DFT results

DFT (r2SCAN) run on IrF4 in Fdd2 finished: electron effective mass along the b axis = 8.2 mₑ, electron m* (∥ a) = 9.5 mₑ, electron effective mass along c = 11 mₑ
DFT (r2SCAN) run on Ti6Sn2As in P-62m finished: ε′(633 nm) = -1.4, imaginary part of the dielectric function at 633 nm = 14
DFT (r2SCAN) run on Sc5Au4Ga in P4/mmm finished: imaginary part of the interband dielectric function at 3 eV = 8.5, imaginary part of the interband dielectric function at 5 eV = 8.0
DFT (r2SCAN) run on AuRu(PO4)2 in P-1 finished: number of 5d electrons per gold atom in filled states = 9.2, centroid of the occupied Au 5d PDOS (E_VBM = 0) = -2.73 eV, number of 4d electrons per ruthenium atom in filled states = 5.8, centroid of the occupied Ru 4d PDOS (E_VBM = 0) = -3.86 eV, number of 3p electrons per phosphorus atom in filled states = 1.0, centroid of the occupied P 3p PDOS (E_VBM = 0) = -6.63 eV
DFT (r2SCAN) run on HoNiC2 in Amm2 finished: free-carrier plasma frequency = 3.28 eV, rms electron group velocity at EF = 4.40 ×10⁵ m/s, product of resistivity and mean free path = 21.0 ×10⁻¹⁶ Ω m², ωp,min = 1.94 eV, Drude plasma energy (maximum over directions) = 4.69 eV, resistivity–mean free path product along the best axis = 10.1 ×10⁻¹⁶ Ω m²
DFT (r2SCAN) run on Rb2KNbOF5 in I4mm finished: average Bader volume of Rb = 27.8 Å³, average Bader volume of K = 17.8 Å³, average Bader volume of Nb = 10.9 Å³, average Bader volume of O = 19.0 Å³, average Bader volume of F = 16.8 Å³
DFT (r2SCAN) run on Hf2TiC3 in Pnma finished: ε′(633 nm) = 4.7, imaginary part of the dielectric function at 633 nm = 16
DFT (r2SCAN) run on ordered BaMg0.5Zn1.5Sn2 in P-4m2 finished: mean Bader effective charge QB of Ba = 1.25 e, mean Bader effective charge QB of Mg = 1.48 e, mean Bader effective charge QB of Zn = -0.11 e, mean Bader effective charge QB of Sn = -0.91 e